formula, system, theory, remark, initial-state O 1s binding-energy shift (relative to its element's mean in the defect-free film) [eV], initial-state O 1s binding-energy shift (relative to the same atom without the defect) [eV]
amorphous phase of In-Ga-Zn-O with 3:2:1 cation stoichiometry, "O atom (bonded to 2 In and 1 Ga; 3.57 Å from the defect) at interstitial H (charge -1; as H on metal; nearest metals Ga at 1.7 Å, In at 2.1 Å, In at 2.1 Å, In at 2.9 Å and Ga at 3.2 Å)", r2SCAN, "not checked against measurements; a learned potential made the glass; usually not the lowest form at this charge; without the cell's charged background, about 0.2 eV higher per unit of positive charge; with the core hole its sign may differ", -0.05, 0.06
a-GaZnO (Ga:Zn = 2:1), "O atom (bonded to 2 Ga and 2 Zn; 2.85 Å from the defect) at an O vacancy (charge 0; the missing O was bonded to 2 Ga and 1 Zn; nearest metals Ga at 1.5 Å, Ga at 1.6 Å, Zn at 2.4 Å, Zn at 3.1 Å and Ga at 3.2 Å)", r2SCAN, not checked against measurements; a learned potential made the glass; with the core hole its sign may differ, 0.14, -0.19
amorphous In-Zn oxide (In:Zn = 1:5), "O atom (of a hydroxyl; neighbours Zn at 2.02 Å (which has 4 O), In at 2.21 Å (6 O), In at 2.42 Å (5 O); H at 0.986 Å; 0.99 Å from the defect) at interstitial H (charge -1; as a hydroxyl; nearest metals Zn at 2.5 Å, Zn at 2.5 Å, Zn at 2.6 Å, Zn at 2.7 Å and In at 2.9 Å)", r2SCAN, "not checked against measurements; a learned potential made the glass; it may ionize in a larger cell; metals trap two of the electrons, and in HSE06 such forms are almost never as stable as charge +1; includes a lasting rearrangement of the glass; without the cell's charged background, about 0.2 eV higher per unit of positive charge; with the core hole its sign may differ", 0.95, 0.88
amorphous phase of In-Ga-Zn-O with 5:1:6 cation stoichiometry, "O atom (bonded to 2 In and 2 Zn; 1.91 Å from the defect) at interstitial H (charge -1; as a hydroxyl; nearest metals Zn at 2.4 Å, In at 2.4 Å, Zn at 2.4 Å, In at 2.5 Å and Zn at 2.9 Å)", r2SCAN, "not checked against measurements; a learned potential made the glass; the structure isn't a minimum in HSE06; it may ionize in a larger cell; metals trap two of the electrons, and in HSE06 such forms are almost never as stable as charge +1; without the cell's charged background, about 0.2 eV higher per unit of positive charge; with the core hole its sign may differ", 0.07, -0.01